Computed values

* monoclinic Ni$_2$TiTe$_3$ (P2$_1$/m, monoclinic): r2SCAN+rVV10 layer thickness between outermost atomic planes 3.73 angstrom, lattice strain on going from bulk to free-standing monolayer -0.4 %, interlayer spacing in the crystal 6.70 angstrom, shortest interlayer contact 3.85 angstrom
* β-Ga2O3 (C2/m), Ca on Ga's site next to interstitial Ga: DFT-HSE06 metastable trap level E$_t$ − E$_v$ (+/0) 3.70 eV, metastable trap depth E$_c$ − E$_t$ (+/0) 0.48 eV
* Ca2Zr3O8 (C2/m), O vacancy, site 4i at 0.4 0 0.57, in the growth that favours it most: r2SCAN with HSE06 band edges (remark: further charges may be stable) defect formation energy ΔH$_D$,q (q = +2, E$_F$ = E$_V$) -6.29 eV, defect formation energy ΔH$_D$,q (q = +1, E$_F$ = E$_V$) -2.81 eV, defect formation energy ΔH$_D$,q (q = 0, E$_F$ = E$_V$) 1.64 eV
* rhombohedral ordered Cd$_{0.8}$Zn$_{0.2}$Se (R3m, rhombohedral), small hole polaron: r2SCAN+rVV10 (remark: no self-trapped carrier was found) trapping energy 0.00 eV